Q: What does r²SCAN+rVV10 give for MnSe2 (manganese diselenide) in P6_3/mmc, hexagonal (remark: not the ground state)?
A: The formation energy is -0.54 eV per atom.
Experimentally, MnSe2 (Pa-3) has a formation enthalpy of -180.5 kJ/mol (single crystal, 298.15 K, recalculated from 630-760 K with estimated heat capacity, emf).

Task: estimate the rev-vdW-DF2 result for ordered Al0.8In0.2P0.8Sb0.2 in I-4, tetragonal.
Answer: hole mass (harmonic mean over directions) 0.295 m_e

Task: estimate the HSE06+BSE result for B2NP in I-42d, tetragonal (-1.2% (001) biaxial strain).
Answer: refractive index at 589 nm with excitons 2.748

Task: estimate the LAK result for ordered Si1.5Ge0.5C3 in Cm, monoclinic (+1.5% (100) biaxial strain).
Answer: theoretical smallest direct gap 1.537 eV

Task: estimate the PBEsol result for HfPdZr2 in P4/mmm, tetragonal.
Answer: lowest optical phonon at the zone centre (negative if imaginary) 92.03 cm⁻¹, resistivity from phonons at 300 K (in the basal plane) 33.40 μΩ cm, resistivity from phonons at 300 K (along c) 39.23 μΩ cm, electron-phonon coupling constant λ 0.565 and electrons' mean free path at 300 K 3.789 nm

Task: estimate the LDA result for CaLaPdCu in F-43m.
Answer: density of states within about 0.2 eV of the Fermi level 0.631 states/eV per atom and mean Fermi velocity 5.022 10⁵ m/s

Q: What does PBEsol give for AlAsGa2N2 in P3m1, trigonal?
A: The volume is 14.3 Å³ per atom.

Q: What does r2SCAN give for VNbMo4 in P-3m1?
A: The density is 9.383 g/cm³, the mean distance to the nearest neighbour is 2.700 Å, the lattice constant a is 4.438 Å, the lattice constant c is 5.475 Å and the mean distance from the V site to its 8 nearest neighbours is 2.721 Å.

Task: estimate the PBEsol+DMFT result for SrRhGa in P4/nmm.
Answer: largest lasting moment of a d shell in the paramagnet 0.000 μB, largest instantaneous moment of a d shell 1.111 μB and mass enhancement of the quasiparticles 1.030

Q: What does HSE06+D3 give for CdSe in P3221 (on the lattice of HgSe)?
A: The theoretical band gap is 0.72 eV.
When unstrained CdSe (hexagonal, P63mc) is measured, the band gap is 1.74 eV.

Q: What does PBEsol give for YSc3Al4Pb4 in Cm?
A: The density of states within about 0.4 eV of the Fermi level is 0.452 states/eV per atom.

Task: estimate the HISS result for FeNb5 in P4/mmm, tetragonal (+0.8% (001) biaxial strain).
Answer: magnetic moment 0.02 μB per atom